PBEsol run on Zr3Pt4As4 (space group I-42m, no. 121) (remark: without LO-TO splitting) finished: highest zone-center phonon frequency = 251 cm-1
r²SCAN run on InGaO3 (space group R3c, no. 161), biaxially strained by +0.75% in the (0001) plane finished: lowest optical phonon at the zone centre (negative if imaginary) = 137.4 cm⁻¹, mean lattice thermal conductivity at 300 K = 9.574 W/(m K), lattice thermal conductivity across the c axis at 300 K = 9.425 W/(m K), lattice thermal conductivity along the c axis at 300 K = 9.872 W/(m K), mean lattice thermal conductivity at 300 K with a single isotope of each element = 9.598 W/(m K)
r2SCAN+rVV10 run on InGa4P4Sb (space group R3m, no. 160), in the InGa4As4Sb lattice finished: density of states within about 0.2 eV of the Fermi level = 0.081 states/eV per atom
r²SCAN run on KRbLaYTe4 (space group P2/m) (remark: doubtful) finished: mean electron effective mass = 0.54 m_e
r²SCAN run on Sr4GeSeI2 (space group P2/m) finished: lowest optical phonon at the zone centre (negative if imaginary) = 46.98 cm⁻¹
PET-MAD-S 1.6 (machine-learned potential) run on Ti4AuSiC2 (space group P-6m2, no. 187) finished: bulk modulus = 151 GPa
HSE06 run on ScSbTe (space group P4/nmm, no. 129) finished: formation energy = -0.9 eV/atom
r²SCAN run on PbBiVO5 (space group P-1), -0.5% uniaxial strain along [001] finished: lowest optical phonon at the zone centre (negative if imaginary) = 45.65 cm⁻¹, mean electronic relative permittivity = 4.840, long-wavelength refractive index (mean over directions) = 2.200